First-principles data

## Si dangling bond (backed by two O and one Si) with B in place of the Si near the interface of SiO2 on Si(111), 1.4 Å into the amorphous SiO2 from interface 1
HISS results
remark: one site in one model; not checked against measurements
passivation reaction energy (negative if exothermic) exchanging atoms with α-rhombohedral B and Si (Fermi level at mid-gap of Si): -0.55 eV